Computed values

We ran DFT (r2SCAN) on an O atom (bonded to 2 Ga and 2 Zn; 3.14 Å from the defect) at an O vacancy holding two H (charge +2; as one H on metal and a hydroxyl; the missing O was bonded to 2 In, 1 Ga and 1 Zn; nearest metals Ga at 1.9 Å, Zn at 2.1 Å, In at 2.3 Å, In at 2.5 Å and Zn at 3.3 Å) in amorphous InGaZnO4 quenched at 3 K/ps (remark: such values missed their lab check; a learned potential made the glass) and found that its ¹⁷O quadrupolar coupling constant C_Q is 2.41 MHz and its quadrupolar asymmetry parameter η_Q is 0.78.
We ran HSE06 on r2SCAN geometries on an O atom (bonded to 3 In and 1 Zn; 3.82 Å from the defect) at interstitial H (charge +1; as a hydroxyl; nearest metals Zn at 2.5 Å, Zn at 2.5 Å, In at 2.6 Å, Zn at 2.7 Å and In at 2.7 Å) in amorphous In-Ga-Zn-O (In:Ga:Zn = 1:1:4) (remark: such values missed their lab check; a learned potential made the glass; includes a lasting rearrangement of the glass) and found that its ¹⁷O quadrupolar coupling constant C_Q is 2.69 MHz.